Compound	Symmetry	Case	Functional	Remark	¹⁷O HFC principal value Aii (lowest in magnitude) [MHz]	Principal component of A(¹⁷O) with the second-largest magnitude [MHz]	Largest-magnitude principal value of the ¹⁷O hyperfine tensor [MHz]	A_iso^core(¹⁷O) [MHz]
monoclinic HfO2	P21/c	N on O's site next to Sn on Hf's site, charge +2, spin 1/2, on the O site with 3 Hf at a mean 2.08 Å, about C1 symmetry, nucleus: O with 3 Hf at 2.05 to 2.11 Å, 2.71 Å from the atom with the most spin	HSE06	-	-3.92	-3.99	-18.2	3.72
beta-Ga2O3	C2/m	Fe_{Ga}-Li_{i} associate, charge +1, spin 5/2, on the Ga site with 6 O at a mean 2.00 Å, about C1 symmetry, nucleus: O with 3 Ga at 1.87 to 2.08 Å and 1 Fe at 2.11 Å, 2.11 Å from the atom with the most spin	HSE06	-	-7.00	-7.11	-15.5	2.05
α-Al2O3	-	Ag_{i} defect, charge 0, spin 1/2, about C3 symmetry, nucleus: O with 4 Al at 1.78 to 2.10 Å, 1.78 Å from the atom with the most spin, mean of 3 alike	HSE06	this charge is never the stable one	-30.2	-30.4	-39.9	1.74
MgO	Fm-3m	Zr_{Mg} defect, charge 0, spin 1, about D4h symmetry, nucleus: O with 6 Mg at 2.09 to 2.11 Å, 4.71 Å from the atom with the most spin, mean of 8 alike	HSE06	-	-0.47	-0.49	-0.88	0.03
monoclinic ZrO2	P21/c	Ti on Zr's site, charge -1, spin 1/2, about C1 symmetry, nucleus: O with 3 Zr at 2.13 to 2.25 Å and 1 Ti at 2.20 Å, 2.2 Å from the atom with the most spin	HSE06	-	-0.52	3.58	3.75	0.02
HfZrO4	Pc	Ti on Hf's site next to Y on Hf's site, polar orthorhombic phase, Hf and Zr in alternate (001) planes, charge 0, spin 1/2, about C1 symmetry, nucleus: O with 2 Hf at 2.06 to 2.13 Å and 1 Zr at 2.18 Å, 2.7 Å from the atom with the most spin	HSE06	a lower, rearranged state exists	-0.03	0.16	-19.1	5.31